Calculated properties

formula; system; method; remark; quadrupole coupling C_Q of ¹⁷O [MHz]
a-InGaZnO4 (cooling rate 270 K/ps); O atom (bonded to 1 In, 1 Ga and 1 Zn at 1.80 to 2.06 Å), defect-free, quenched sample 1; LAK on r2SCAN geometries; "such values missed their lab check; a learned potential made the glass"; 4.66